DFT results

Within r²SCAN+rVV10, P63/mmc TaS2(0001) on F-43m CdSe(110) is found to have a minimum atom–atom distance between film and substrate of 3.14 Å and an interface dipole Δ of 0.255 eV.

Within r²SCAN+rVV10 with HSE06 band edges, Ag(111) in contact with Al2O3(01−12) (corundum type) is found to have an n-type Schottky barrier of 4.15 eV. Measurements on Ag on Al2O3 find a Schottky barrier for electrons of 2.71 eV (film, 77 K, 2.5 nm thermally grown AlOx tunnel barrier, Fowler-Nordheim tunnelling onset).

the interface of β-Ga2O3 with β-(InxGa1−x)2O3 (x = 0.125), pseudomorphic on β-Ga2O3(−201) was studied in a dielectric-dependent hybrid + spin-orbit coupling, where its conduction band offset ΔEc (positive if lower in β-Ga2O3) equals -0.0345 eV, its calculated band gap of β-Ga2O3 equals 5.05 eV and its calculated band gap of β-In0.25Ga1.75O3 equals 4.87 eV.

Within r²SCAN+rVV10 with HSE06 band edges, PdSe2 monolayer contacted by TaSe2 (remark: this method failed a lab check: a barrier's change between two contacts, against spectra) is found to have an n-type Schottky barrier of 1.67 eV and a p-type Schottky barrier of 0.571 eV.

monolayer SnS on TaC(100) was studied in r²SCAN+rVV10 (remark: the sheet didn't stay whole), where its work of separation without relaxation equals 0.833 J m-2, its sheet-to-surface distance equals 2.88 Å, its work function Φ of the contact equals 3.67 eV and its vacuum level with the sheet relative to that without it equals -0.0317 eV.

a hexagonal Ru2B3(10-12)/orthorhombic AlGaN2(010) [wurtzite (10-10)] junction was studied in r²SCAN+rVV10, where its minimum atom–atom distance between film and substrate equals 1.48 Å and its interface dipole Δ equals 0.741 eV.

Fm-3m LiF(100) on Immm Rb2PtS2(011) was studied in r²SCAN+rVV10, where its ideal work of separation equals 0.308 J m-2, its minimum atom–atom distance between film and substrate equals 2.83 Å and its interface dipole Δ equals 0.310 eV.

Within r²SCAN+rVV10 with HSE06 band edges, a rhombohedral Bi2Te3(0001)/tetragonal Bi2O2Se(103) junction, lattice match 2 is found to have a valence band offset ΔEv (positive if lower in Bi2O2Se) of 0.0980 eV and a conduction band offset ΔEc (positive if lower in Bi2O2Se) of -0.589 eV.

Within DFT (r2SCAN), the (110) surface of L12 Cu3Au (Pm-3m) is found to have a work function φ of 4.60 eV.

Within r²SCAN+rVV10, a cubic CsPbBr3(100)/tetragonal SrTiN2(001) junction is found to have an ideal work of separation of 0.676 J m-2, a minimum atom–atom distance between film and substrate of 2.34 Å and an interface dipole Δ of 2.32 eV.

Within r²SCAN+rVV10 with HSE06 band edges, a rhombohedral MoS2(0001)/rhombohedral Al2O3(0001) junction, lattice match 2 is found to have a valence band offset ΔEv (positive if lower in Al2O3) of 1.35 eV and a conduction band offset ΔEc (positive if lower in Al2O3) of -5.44 eV.

Within r²SCAN+rVV10, a TiO2(112) (I41/amd)/cubic ScF3(110) junction is found to have an ideal work of separation of 1.26 J m-2, a minimum atom–atom distance between film and substrate of 1.96 Å and an interface dipole Δ of -1.76 eV.

P4/mmm Sr2Nb5O9(001) on P6/mmm NbB2(0001), fit 3 was studied in r²SCAN+rVV10, where its ideal work of separation equals 2.08 J m-2, its minimum atom–atom distance between film and substrate equals 2.80 Å and its Φ(Sr2Nb5O9) − Φ(NbB2) equals -4.63 eV.

a trigonal MgBr2(0001)/cubic Si(111) junction was studied in r²SCAN+rVV10, where its minimum atom–atom distance between film and substrate equals 3.76 Å.

Within r²SCAN+rVV10 with HSE06 band edges, bcc W(100)/wurtz-stannite Cu2HgSiS4(110) (remark: this method failed a lab check: a barrier's change between two metals on one substrate) is found to have an n-type Schottky barrier of 0.276 eV and a p-type Schottky barrier of 1.36 eV.

Within r²SCAN with HSE06 band edges, an Al contact to GaAs(110) (remark: this method failed a lab check: a barrier's change between two contacts on one III–V crystal; this method failed a lab check: a barrier's change between two nitrides or other such compounds on Si or Ge) is found to have an n-type Schottky barrier of 0.625 eV and a p-type Schottky barrier of 0.600 eV. In the lab, Al on GaAs shows a Schottky barrier for electrons of 0.83 eV (single crystal, (110) face, 298 K, n-type, UHV-cleaved, as deposited, I-V) and a Schottky barrier for holes of 0.63 eV (300 K, vacuum cleaved, C-V).

P21/c Co2Al9(011) on Fm-3m Al(110), fit 3 was studied in r²SCAN+rVV10, where its ideal work of separation equals 2.14 J m-2, its minimum atom–atom distance between film and substrate equals 2.31 Å and its Φ(Co2Al9) − Φ(Al) equals 0.0125 eV.

a tetragonal Hf3Te2(001)/tetragonal Ga2AsP(001) [zincblende (100)] junction was studied in r²SCAN+rVV10, where its minimum atom–atom distance between film and substrate equals 3.24 Å and its interface dipole Δ equals -0.515 eV.

a cubic BaF2(111)/rhombohedral Ca2AsI(0001) junction was studied in r²SCAN+rVV10 with HSE06 band edges, where its valence band offset ΔEv (positive if lower in Ca2AsI) equals -4.10 eV and its conduction band offset ΔEc (positive if lower in Ca2AsI) equals 2.64 eV.

hexagonal C(0001)/cubic CaSe(100) was studied in r²SCAN+rVV10 with HSE06 band edges (remark: this method failed a lab check: a barrier's change between two metals on one substrate), where its n-type Schottky barrier equals 2.37 eV and its p-type Schottky barrier equals 0.479 eV.

a monoclinic ScTaO4(010)/orthorhombic MgSiN2(010) junction was studied in r²SCAN+rVV10, where its ideal work of separation equals 2.84 J m-2, its minimum atom–atom distance between film and substrate equals 1.68 Å and its interface dipole Δ equals 0.493 eV.

Within r²SCAN+rVV10, Pm-3m YPt3(111) on P-6m2 WC(10-11), fit 4 is found to have an ideal work of separation of 3.94 J m-2, a minimum atom–atom distance between film and substrate of 2.16 Å and a Φ(YPt3) − Φ(WC) of 0.197 eV.

(Ge,Ga)Ox-inserted amorphous SiO2/HfO2 (inserted cations: 75% Ge, 25% Ga) was studied in DFT (r2SCAN) (remark: a learned potential made the glass), where its threshold voltage shift equals 0.097 V, its change in thickness on adding the layer equals 2.57 Å and its ΔE per cation vs. crystalline oxide equals 0.339 eV.

Within r²SCAN+rVV10, a bcc V(110)/tetragonal CuInSe2(101) junction, lattice match 2 (remark: this method failed a lab check: work of separation) is found to have an ideal work of separation of 2.90 J m-2.